First-principles data

Compound  Symmetry  Theory  Formation enthalpy [eV per atom]  experimental value
Na5Sb4  I4/mmm  r2SCAN+rVV10  -0.4  -
potassium selenocyanate  P21/c, No. 14  r2SCAN+rVV10  -0.4  -
alpha-Ta3Ge  -  r2SCAN  -0.3  -
Li2MgB2 (lithium magnesium boride)  P-6m2, No. 187  r2SCAN  -0.1  -
K4HgP2 (potassium mercury phosphide)  R-3m, No. 166  r2SCAN+rVV10  -0.5  -
LuAlC (lutetium aluminum carbide)  Cmcm, No. 63  r2SCAN  -0.2  -
Li3BiS3 (lithium bismuth sulfide)  Pmn21, No. 31  r2SCAN+rVV10  -1.1  -
intermetallic Li5Sn2  R-3m, No. 166  r2SCAN  -0.4  formation enthalpy = -282 kJ/mol (δ)
RuOsBeO (ruthenium osmium beryllium oxide)  P3m1, No. 156  r2SCAN  -1.4  -
BeSi2CN2  Cm, No. 8  r2SCAN  -0.9  -
KCdSb (potassium cadmium antimonide)  Pnma, No. 62  r2SCAN+rVV10  -0.5  -
GaAlO3 (gallium aluminum oxide)  R3c, No. 161  HSE06  -2.5  -
WTeBr4  I4, No. 79  r2SCAN+rVV10  -0.4  -
Ca4HF8  R-3m, No. 166  r2SCAN  -3.9  -
intermetallic LiSrBi  P63/mmc, No. 194  r2SCAN  -1.0  -
LS2  Ccc2, No. 37  r2SCAN  -2.8  formation enthalpy = -602.5 kcal/mol (298 K, crystalline, from the elements)
CuCdSb  F-43m  r2SCAN+rVV10  0.0  -
intermetallic MgGa2  I41/amd, No. 141  r2SCAN  -0.1  MgGa2 (phase not stated): formation enthalpy = -34.2 kJ/mol (referred to solid Mg and solid Ga)
Ta2O3F4  P4/m  HSE06  -3.2  -
SbSeS  R3m, No. 160  PBEsol  -0.2  -
YPd2Be3  Amm2  r2SCAN  -0.5  -
Sb2SiO5  C2/c, No. 15  r2SCAN  -2.0  -
LaOs3Si2 (lanthanum osmium silicide)  P6/mmm, No. 191  r2SCAN  -0.4  -
intermetallic ScPt2Ga  P63/mmc, No. 194  r2SCAN  -1.1  -
ordered K0.5Na0.5MgF3  R3, No. 146  r2SCAN  -3.5  -
strontium metagermanate  P63/mmc, No. 194  r2SCAN  -2.4  -
zirconium monoarsenide  Fm-3m, No. 225  r2SCAN+rVV10  -1.3  -
Cu7Si3 (copper silicide)  Im-3m, No. 229  r2SCAN  0.1  -
B-divanadium pentoxide  C2/c, No. 15  r2SCAN+rVV10  -2.5  V2O5 (orthorhombic, Pmmn): formation enthalpy = -1551 kJ/mol (298 K)
intermetallic ScPdSn  F-43m, No. 216  PBEsol  -0.8  -
Bi2Ca4Te3Br2  R-3m, No. 166  optB86b-vdW  -1.5  -
Fe3PdN (iron palladium nitride)  Pm-3m, No. 221  r2SCAN  -0.1  -